Calculated properties

formula  space group  system  method  theoretical VBM–CBM gap [eV]
Ti$_{2}$N  P$\bar{3}$1m  -  DFT-PBEsol  0.00
CoPt$_{3}$Ni$_{2}$  C2/m  (100) face, 12.9 Å thick film  DFT-HSE06  0.00